We ran r2SCAN with semicore states on an O atom (bonded to 3 In and 1 Ga at 1.84 to 2.34 Å) in low-density amorphous InGaZnO4 (5.24 g/cm³) (defect-free, quenched sample 8) (remark: such values missed their lab check; a learned potential made the glass) and found that its quadrupole coupling C_Q of ¹⁷O is -2.21 MHz.